DFT results

Q: What does r2SCAN meta-GGA give for Ti5CuBi3 (P63/mcm, No. 193)?
A: The Ti 3d projected DOS at the Fermi level (states/eV per Ti atom) is 0.84, the Cu 3d projected DOS at the Fermi level (states/eV per Cu atom) is 0.15, the Bi 6s projected DOS at the Fermi level (states/eV per Bi atom) is 0.007 and the Bi 6p projected DOS at the Fermi level (states/eV per Bi atom) is 0.056.

Task: estimate the r2SCAN meta-GGA result for Ir4Ge5 (P-4c2).
Answer: occupation n_5d per Ir atom 8.1, occupied Ir 5d band center relative to the valence band maximum -3.59 eV, occupation n_4s per Ge atom 1.4, occupied Ge 4s band center relative to the valence band maximum -9.42 eV, occupation n_4p per Ge atom 2.6 and occupied Ge 4p band center relative to the valence band maximum -4.39 eV

Q: What does r2SCAN meta-GGA give for NpCr2Si2 (I4/mmm, No. 139)?
A: The Np local moment is 3.42 Bohr magnetons and the Si local moment is -0.03 Bohr magnetons.
In experiments on it, the ordered moment is 1.7 μB (ThCr2Si2 type, for Np).

Task: estimate the r2SCAN meta-GGA result for Sc4NiRu2In (R-3m, No. 166).
Answer: optical absorption per unit volume of a small spherical particle in water between 400 and 700 nm 15 μm²/μm³ and optical absorption per unit volume of a small spherical particle in water between 700 and 1350 nm 8.1 μm²/μm³

Task: estimate the r2SCAN meta-GGA result for Ti6AlAs2 (P-62m, No. 189).
Answer: occupation n_3d per Ti atom 3.0, barycentre of the filled part of the Ti 3d band referenced to the Fermi energy -1.42 eV, occupation n_3p per Al atom 2.6, barycentre of the filled part of the Al 3p band referenced to the Fermi energy -2.12 eV, occupation n_4s per As atom 1.5 and barycentre of the filled part of the As 4s band referenced to the Fermi energy -11.92 eV

Task: estimate the r2SCAN+U shifted to the HSE06 gap result for Fr2AgNiF6 (I4/mmm, No. 139).
Answer: calculated onset–gap separation (E_onset − E_gap) 0.12 eV, threshold energy for direct absorption of 10 per micrometer 1.97 eV and ideal solar cell efficiency for a 0.5 μm thick absorber with direct absorption only 23.2 %

Task: estimate the r2SCAN meta-GGA result for MoFeP2 (P63/mmc).
Answer: ⟨q_Bader⟩(Mo) 0.85 e, ⟨q_Bader⟩(Fe) 0.57 e and ⟨q_Bader⟩(P) -0.71 e

Q: What does r2SCAN meta-GGA give for Na5H29I2O24 (P-1)?
A: The r2SCAN Eg w/o SOC is 2.72 eV.

Q: What does r2SCAN meta-GGA give for Fr2TlInF6 (Fm-3m, No. 225)?
A: The mean atoms-in-molecules (AIM) basin volume for Fr is 39.8 Å^3, the mean atoms-in-molecules (AIM) basin volume for Tl is 27.1 Å^3, the mean atoms-in-molecules (AIM) basin volume for In is 11.1 Å^3 and the mean atoms-in-molecules (AIM) basin volume for F is 16.3 Å^3.

Task: estimate the r2SCAN meta-GGA result for Y6Zn5Al (Cmmm).
Answer: intraband plasma frequency 3.27 eV, Fermi velocity vF (rms) 3.29 ×10⁵ m/s, figure of merit ρ0λ 17.3 ×10⁻¹⁶ Ω m², minimum plasma frequency 3.23 eV, Drude plasma energy (maximum over directions) 3.30 eV and resistivity–mean free path product along the best axis 17.0 ×10⁻¹⁶ Ω m²

Q: What does r2SCAN meta-GGA give for BaFe2C2 (I4/mmm, No. 139)?
A: The L* value is 72, the a* coordinate in CIELAB color space is 3, the b* value is 14 and the C* value in CIELAB color space is 15.

Q: What does r2SCAN+U give for Na2MnGa2O6 (C2/m, No. 12)?
A: The formation enthalpy is -2.1 eV per atom.

Q: What does r2SCAN+U give for K4Fe3F12 (C2/m, No. 12)?
A: The density-of-states mass of conduction electrons is 21 m_e, the CB effective density of states at 300 K is 2.4e+21 cm⁻³, the energy separation to the next conduction band of the same spin is 0.00 eV, the absolute energy difference between the majority- and minority-spin conduction band edges is 1.97 eV, the hole DOS mass mdh is 18 m_e and the NV (300 K) is 1.9e+21 cm⁻³.

Q: What does r2SCAN+rVV10 give for BaSnBi (Immm, No. 71)?
A: The atomic volume is 38 Å³/atom.

Task: estimate the r2SCAN+rVV10 result for C6H7AgN2O2S (P21/c, No. 14).
Answer: main component Vzz of the EFG tensor at Ag -21.2 ×10²¹ V/m², Ag-site field-gradient asymmetry parameter 0.13, main component Vzz of the EFG tensor at S 2.21 ×10²¹ V/m², S-site field-gradient asymmetry parameter 0.67, magnitude of CQ(S) 3.71 MHz and highest NQR transition frequency for S 1.99 MHz

Q: What does r2SCAN+rVV10 give for C7H7N3O2S (P-1, No. 2)?
A: The ratio of bulk to shear moduli (K/G) is 3.10, the longitudinal elastic wave velocity (vl) is 3.64 km/s, the transverse sound velocity is 1.73 km/s, the average sound velocity is 1.94 km/s, the θD is 267 K and the κph,min is 0.84 W/m·K.

Q: What does HSE06 hybrid DFT give for monoclinic RbTaO3?
A: The calculated min. direct gap is 5.26 eV, the calculated band gap including spin-orbit coupling is 5.14 eV and the calculated minimum vertical band gap in the presence of SOC is 5.24 eV.

Q: What does r2SCAN meta-GGA give for Zr5Au4Al (P4/mmm, No. 123)?
A: The bulk modulus is 120 GPa.

Task: estimate the r2SCAN meta-GGA result for YTaRu2 (P4/mmm).
Answer: calculated band gap including spin-orbit coupling 0.00 eV

Q: What does r2SCAN meta-GGA give for MgCm2IrO6 (P21/c, No. 14)?
A: The mean atoms-in-molecules (AIM) basin volume for Mg is 4.4 Å^3, the mean atomic basin volume of curium from Bader analysis is 16.2 Å^3, the mean atoms-in-molecules (AIM) basin volume for Ir is 11.9 Å^3 and the mean atoms-in-molecules (AIM) basin volume for O is 11.9 Å^3.

Task: estimate the r2SCAN meta-GGA result for Ti8Mo2Os (C2/m, No. 12).
Answer: interband part of Im ε(ω) at a photon energy of 3 eV 21 and interband part of Im ε(ω) at a photon energy of 5 eV 11

Q: What does r2SCAN meta-GGA give for Sc2GaP (Cmcm, No. 63)?
A: The modulus of elasticity in shear is 51.7 GPa, the Young's modulus E is 130 GPa, the Poisson's ratio σ is 0.26, the density ρ is 4.07 g/cc, the bulk modulus of elasticity is 88.1 GPa and the elastic anisotropy index Aᵁ is 0.93.

Task: estimate the r2SCAN meta-GGA result for Ag2HfF8 (P-3m1, No. 164).
Answer: me* 1.10 m_e

Q: What does r2SCAN meta-GGA give for La3MgAg2 (P4/mmm)?
A: The modulus of elasticity in shear is 18.0 GPa, the Young's modulus E is 47.7 GPa, the Poisson's ratio σ is 0.33, the density ρ is 6.27 g/cc, the bulk modulus of elasticity is 45.9 GPa and the elastic anisotropy index Aᵁ is 1.2.

Q: What does r2SCAN meta-GGA give for TaCuSi2 (P4/nmm, No. 129)?
A: The bulk modulus is 181 GPa.

Q: What does r2SCAN meta-GGA give for Sr3In2Sn (Cmmm, No. 65)?
A: The real permittivity ε′ at 633 nm is -8.7 and the imaginary permittivity ε″ at 633 nm is 10.

Task: estimate the r2SCAN meta-GGA result for La2Mg4NiIr (Amm2, No. 38).
Answer: bandwidth of hyperbolic dispersion 0.00 eV and mean interband ε″ (800–2500 nm) 34

Q: What does r2SCAN+rVV10 give for Cs4H2IBr (P2/m)?
A: The atomic volume is 41 Å³/atom.

Task: estimate the r2SCAN meta-GGA result for UPu5P6 (C2/m, No. 12).
Answer: occupation n_6d per U atom 2.5, occupation n_5f per U atom 2.9, barycentre of the filled part of the U 5f band referenced to the Fermi energy -0.59 eV, occupation n_6d per Pu atom 2.3, occupation n_5f per Pu atom 5.2 and barycentre of the filled part of the Pu 5f band referenced to the Fermi energy -1.11 eV

Q: What does r2SCAN meta-GGA give for CaLaS2 (P4/mmm, No. 123)?
A: The atomic volume is 24 Å³/atom.

Task: estimate the r2SCAN+rVV10 result for C14H15IO4S (P-1, No. 2).
Answer: magnitude of CQ(I) 1781 MHz and highest NQR transition frequency for I 534 MHz

Q: What does r2SCAN+U+rVV10 give for CsMo3I3Cl4 (P-31c, No. 163)?
A: The mean atoms-in-molecules (AIM) basin volume for Cs is 40.6 Å^3, the mean atoms-in-molecules (AIM) basin volume for Mo is 13.6 Å^3, the mean atoms-in-molecules (AIM) basin volume for I is 51.8 Å^3 and the mean atoms-in-molecules (AIM) basin volume for Cl is 27.5 Å^3.